Simulation summary

With GGA-PBE, we obtain for Co3Au (space group Pm-3m, No. 221) (remark: doubtful: it includes the strain energy of another functional's geometry) a ΔH_mix from the Fm-3m end members Au and Co of 169.1 meV atom⁻¹. With MACE-MPA-0 (machine-learned potential), we obtain for CoAu3 (space group Pm-3m, No. 221) (remark: not the ground state) a ΔH_mix from the Fm-3m end members Au and Co of 226.6 meV atom⁻¹.